DFT results

amorphous InZnO_x (In/Zn = 1/3), O atom (bonded to 1 In and 3 Zn; 3.91 Å from the defect) at an O vacancy (charge +2; the missing O was bonded to 1 In and 3 Zn; nearest metals Zn at 2.0 Å, Zn at 2.3 Å, In at 2.6 Å, Zn at 2.7 Å and Zn at 3.3 Å)
functional: r2SCAN
remark: not checked against measurements; a learned potential made the glass; without the cell's charged background, about 0.2 eV higher per unit of positive charge; with the core hole its sign may differ
initial-state O 1s binding-energy shift (relative to its element's mean in the defect-free film): 0.43 eV
initial-state O 1s binding-energy shift (relative to the same atom without the defect): 0.40 eV

amorphous Ga-Zn oxide (Ga:Zn = 1:1), O atom (neighbours Ga at 1.80 Å (which has 4 O), Ga at 1.89 Å (5 O), Ga at 1.94 Å (3 O); 3.1 Å from the defect) at an O vacancy holding one H (charge -1; as H on metal; the missing O was bonded to 2 Ga and 2 Zn; nearest metals Ga at 1.5 Å, Ga at 1.6 Å, Zn at 1.9 Å, Zn at 2.4 Å and Zn at 2.9 Å)
functional: r2SCAN
remark: not checked against measurements; a learned potential made the glass; metals trap two of the electrons, and in HSE06 such forms are almost never as stable as charge +1; without the cell's charged background, about 0.2 eV higher per unit of positive charge; with the core hole its sign may differ
initial-state O 1s binding-energy shift (relative to its element's mean in the defect-free film): -0.85 eV
initial-state O 1s binding-energy shift (relative to the same atom without the defect): -0.41 eV

Ga₂O₃ with an amorphous structure, O atom (bonded to 3 Ga; to 4 Ga without the defect; 2.62 Å from the defect) at interstitial H (charge -1; as H on metal; nearest metals Ga at 1.6 Å, Ga at 2.3 Å, Ga at 2.6 Å, Ga at 2.7 Å and Ga at 3.1 Å)
functional: r2SCAN
remark: not checked against measurements; a learned potential made the glass; usually not the lowest form at this charge; includes a lasting rearrangement of the glass; without the cell's charged background, about 0.2 eV higher per unit of positive charge; with the core hole its sign may differ
initial-state O 1s binding-energy shift (relative to its element's mean in the defect-free film): 0.20 eV
initial-state O 1s binding-energy shift (relative to the same atom without the defect): -0.46 eV

amorphous InZnO_x (In/Zn = 1/1), O atom (bonded to 1 In and 3 Zn; 3.13 Å from the defect) at an O vacancy (charge 0; the missing O was bonded to 1 In and 3 Zn; nearest metals In at 1.7 Å, Zn at 1.7 Å, Zn at 1.7 Å, Zn at 2.6 Å and Zn at 3.3 Å)
functional: r2SCAN
remark: not checked against measurements; a learned potential made the glass; with the core hole its sign may differ
initial-state O 1s binding-energy shift (relative to its element's mean in the defect-free film): 0.17 eV
initial-state O 1s binding-energy shift (relative to the same atom without the defect): 0.16 eV

amorphous InZnO_x (In/Zn = 1/5), O atom (bonded to 4 Zn; 3.81 Å from the defect) at an O vacancy (charge +2; the missing O was bonded to 4 Zn; nearest metals Zn at 2.0 Å, Zn at 2.4 Å, Zn at 2.4 Å, Zn at 2.5 Å and Zn at 3.2 Å)
functional: r2SCAN
remark: not checked against measurements; a learned potential made the glass; includes a lasting rearrangement of the glass; without the cell's charged background, about 0.2 eV higher per unit of positive charge; with the core hole its sign may differ
initial-state O 1s binding-energy shift (relative to its element's mean in the defect-free film): 0.08 eV
initial-state O 1s binding-energy shift (relative to the same atom without the defect): -0.30 eV

amorphous In-Ga-Zn-O (In:Ga:Zn = 10:1:1), O atom (bonded to 4 In; 2.65 Å from the defect) at interstitial H (charge -1; as a hydroxyl; nearest metals Ga at 2.4 Å, In at 2.4 Å, Zn at 2.6 Å, In at 2.8 Å and In at 3.1 Å)
functional: r2SCAN
remark: not checked against measurements; a learned potential made the glass; metals trap two of the electrons, and in HSE06 such forms are almost never as stable as charge +1; includes a lasting rearrangement of the glass; without the cell's charged background, about 0.2 eV higher per unit of positive charge; with the core hole its sign may differ
initial-state O 1s binding-energy shift (relative to its element's mean in the defect-free film): 0.11 eV
initial-state O 1s binding-energy shift (relative to the same atom without the defect): -0.34 eV

In₂O₃ with an amorphous structure, O atom (bonded to 3 In; 3.13 Å from the defect) at interstitial H (charge -1; as a hydroxyl; nearest metals In at 2.6 Å, In at 2.7 Å, In at 2.8 Å, In at 2.9 Å and In at 3.0 Å)
functional: r2SCAN
remark: not checked against measurements; a learned potential made the glass; metals trap two of the electrons, and in HSE06 such forms are almost never as stable as charge +1; includes a lasting rearrangement of the glass; without the cell's charged background, about 0.2 eV higher per unit of positive charge; with the core hole its sign may differ
initial-state O 1s binding-energy shift (relative to its element's mean in the defect-free film): -0.13 eV
initial-state O 1s binding-energy shift (relative to the same atom without the defect): -0.12 eV

amorphous In-Zn oxide (In:Zn = 5:1), interstitial H (charge -1)
functional: r2SCAN
remark: not checked against measurements; a learned potential made the glass; without the cell's charged background, about 0.2 eV higher per unit of positive charge; with the core hole its sign may differ; some sites include a lasting rearrangement of the glass; most sites probably have a lower form
initial-state O 1s binding-energy shift (averaged over the O within 4 Å of the defect, relative to the same atoms without it, mean over 8 sites): -0.09 eV
initial-state O 1s binding-energy shift (averaged over the O within 4 Å of the defect, relative to the same atoms without it, lowest of 8 sites): -0.24 eV
initial-state O 1s binding-energy shift (averaged over the O within 4 Å of the defect, relative to the same atoms without it, highest of 8 sites): 0.01 eV

amorphous In-Ga-Zn-O (In:Ga:Zn = 5:1:3), O atom (bonded to 1 In, 1 Ga and 2 Zn; 3.93 Å from the defect) at interstitial H (charge +1; as a hydroxyl; nearest metals Zn at 2.3 Å, Zn at 2.6 Å, In at 2.6 Å, In at 2.6 Å and Ga at 2.8 Å)
functional: r2SCAN
remark: not checked against measurements; a learned potential made the glass; without the cell's charged background, about 0.2 eV higher per unit of positive charge; with the core hole its sign may differ
initial-state O 1s binding-energy shift (relative to its element's mean in the defect-free film): -0.17 eV
initial-state O 1s binding-energy shift (relative to the same atom without the defect): 0.06 eV

amorphous In-Ga-Zn-O (In:Ga:Zn = 1:3:6), O atom (bonded to 1 Ga and 2 Zn; 2.18 Å from the defect) at interstitial H (charge -1; as a hydroxyl; nearest metals Zn at 2.4 Å, Zn at 2.4 Å, In at 2.6 Å, Zn at 2.7 Å and Zn at 2.7 Å)
functional: r2SCAN
remark: not checked against measurements; a learned potential made the glass; metals trap two of the electrons, and in HSE06 such forms are almost never as stable as charge +1; without the cell's charged background, about 0.2 eV higher per unit of positive charge; with the core hole its sign may differ
initial-state O 1s binding-energy shift (relative to its element's mean in the defect-free film): -0.28 eV
initial-state O 1s binding-energy shift (relative to the same atom without the defect): 0.09 eV

amorphous InGaO_x (In/Ga = 1/1), O atom (bonded to 2 In and 2 Ga; 2.82 Å from the defect) at an O vacancy (charge 0; the missing O was bonded to 1 In and 2 Ga; nearest metals Ga at 1.6 Å, In at 1.6 Å, Ga at 2.7 Å, Ga at 3.0 Å and In at 3.2 Å)
functional: r2SCAN
remark: not checked against measurements; a learned potential made the glass; with the core hole its sign may differ
initial-state O 1s binding-energy shift (relative to its element's mean in the defect-free film): -0.36 eV
initial-state O 1s binding-energy shift (relative to the same atom without the defect): -0.20 eV

amorphous GaZnO_x (Ga/Zn = 5/1), O atom (bonded to 3 Ga; 3.26 Å from the defect) at an O vacancy holding one H (charge -1; as H on metal; the missing O was bonded to 3 Ga; nearest metals Ga at 1.6 Å, Ga at 1.8 Å, Ga at 2.1 Å, Ga at 3.4 Å and Ga at 3.4 Å)
functional: r2SCAN
remark: not checked against measurements; a learned potential made the glass; metals trap two of the electrons, and in HSE06 such forms are almost never as stable as charge +1; without the cell's charged background, about 0.2 eV higher per unit of positive charge; with the core hole its sign may differ
initial-state O 1s binding-energy shift (relative to its element's mean in the defect-free film): 0.63 eV
initial-state O 1s binding-energy shift (relative to the same atom without the defect): -0.04 eV

amorphous In-Ga-Zn-O (In:Ga:Zn = 1:3:2), O atom (bonded to 3 Zn; to 1 Ga and 3 Zn without the defect; 3.35 Å from the defect) at interstitial H (charge +1; as a hydroxyl; nearest metals Ga at 2.3 Å, Zn at 2.4 Å, Ga at 3.3 Å, Zn at 3.3 Å and Zn at 3.4 Å)
functional: r2SCAN
remark: not checked against measurements; a learned potential made the glass; without the cell's charged background, about 0.2 eV higher per unit of positive charge; with the core hole its sign may differ
initial-state O 1s binding-energy shift (relative to its element's mean in the defect-free film): -0.62 eV
initial-state O 1s binding-energy shift (relative to the same atom without the defect): -0.20 eV

amorphous In-Ga oxide (In:Ga = 3:1), O atom (bonded to 3 In and 1 Ga; 2.75 Å from the defect) at an O vacancy holding one H (charge -1; as H on metal; the missing O was bonded to 3 In and 1 Ga; nearest metals Ga at 1.3 Å, In at 1.7 Å, In at 2.6 Å, In at 2.6 Å and In at 3.7 Å)
functional: r2SCAN
remark: not checked against measurements; a learned potential made the glass; metals trap two of the electrons, and in HSE06 such forms are almost never as stable as charge +1; without the cell's charged background, about 0.2 eV higher per unit of positive charge; with the core hole its sign may differ
initial-state O 1s binding-energy shift (relative to its element's mean in the defect-free film): 0.00 eV
initial-state O 1s binding-energy shift (relative to the same atom without the defect): -0.02 eV

amorphous InGaZnO4 (cooled at 3 K/ps), O atom (bonded to 3 In and 1 Ga; 3.40 Å from the defect) at an O vacancy holding one H (charge -1; as H on metal; the missing O was bonded to 3 In; nearest metals In at 1.9 Å, In at 1.9 Å, In at 2.0 Å, Zn at 2.9 Å and Ga at 3.5 Å)
functional: r2SCAN
remark: not checked against measurements; a learned potential made the glass; metals trap two of the electrons, and in HSE06 such forms are almost never as stable as charge +1; includes a lasting rearrangement of the glass; without the cell's charged background, about 0.2 eV higher per unit of positive charge; with the core hole its sign may differ
initial-state O 1s binding-energy shift (relative to its element's mean in the defect-free film): 0.88 eV
initial-state O 1s binding-energy shift (relative to the same atom without the defect): 0.03 eV

amorphous In-Ga-Zn-O (In:Ga:Zn = 5:1:6), O atom (bonded to 4 Zn; 3.12 Å from the defect) at interstitial H (charge +1; as a hydroxyl; nearest metals Zn at 2.6 Å, In at 2.7 Å, In at 2.7 Å, In at 2.9 Å and Zn at 2.9 Å)
functional: r2SCAN
remark: not checked against measurements; a learned potential made the glass; without the cell's charged background, about 0.2 eV higher per unit of positive charge; with the core hole its sign may differ
initial-state O 1s binding-energy shift (relative to its element's mean in the defect-free film): -0.01 eV
initial-state O 1s binding-energy shift (relative to the same atom without the defect): -0.24 eV